Mo13Ti3 in Amm2, orthorhombic was studied in r2SCAN, where its modulus of rigidity equals 102 GPa and its modulus of elasticity equals 269 GPa. Al2MnSi in P63/mmc, hexagonal was studied in r2SCAN, where its modulus of rigidity equals 86 GPa and its modulus of elasticity equals 211 GPa. Within r2SCAN, NiFe3Mn2B3 in Fmmm, orthorhombic is found to have a modulus of rigidity of 139 GPa and a modulus of elasticity of 338 GPa. Within r2SCAN, Tl5Pd14CoBH4 in P4/m, tetragonal is found to have a modulus of rigidity of 41 GPa and a modulus of elasticity of 113 GPa.